Computed values

compound & symmetry & theory & remark & result \\
\hline
BaMnNiP2 & I-4m2 & HSE06 & - & calculated VBM–CBM gap 0.00 eV \\
ZrGe$_{2}$N$_{4}$ & Cc & HSE06 & doubtful: two programs disagree under PBEsol & enthalpy of formation -0.50 eV/atom \\